Calculated properties

- monoclinic hafnium(IV) oxide, tungsten–barium complex (W$_{\mathrm{Hf}}$–Ba$_{\mathrm{Hf}}$): HSE06 (remark: some electrons of Ba_Hf–W_Hf(-3) may be the host's own; some electrons of W_Hf(-3) may be the host's own) binding energy (positive if they attract) (Fermi level at the conduction band's bottom) -0.68 eV